monoclinic SnSi2O6 [C2], -3% [100] uniaxial strain / DFT-PBEsol (remark: without LO-TO splitting) / highest Γ-point phonon frequency: 1056 1/cm
Fe2CoPdNi4 [C2/m], +0.75% uniaxial strain along [010] / DFT-PBE / cell length a: 7.117 angstrom / b: 7.247 angstrom / cell length c: 5.096 angstrom / ρ: 9.020 g/cm3 / mean nearest-neighbor separation: 2.539 angstrom / shortest Pd–neighbor distance in the first coordination shell: 2.539 angstrom